Simulation summary

We ran r2SCAN meta-GGA on an In atom (bonded to 5 O; 3.33 Å from the defect) at an O vacancy holding one H (charge +1; as H on metal; the missing O was bonded to 1 In, 1 Ga and 1 Zn; nearest metals Zn at 1.8 Å, In at 2.0 Å, Ga at 2.8 Å, Zn at 3.0 Å and Zn at 3.3 Å) in amorphous InGaZnO4 of low density (5.24 g/cm³) (remark: not checked against measurements; a learned potential made the glass; the structure isn't a minimum in HSE06; without the cell's charged background, about 0.2 eV higher per unit of positive charge; with the core hole its sign may differ) and found that its initial-state ΔBE(In 1s) vs. the In mean in the defect-free film is 0.26 eV and its In 1s binding energy shift without final-state effects, relative to the same atom in the absence of the defect is 0.06 eV.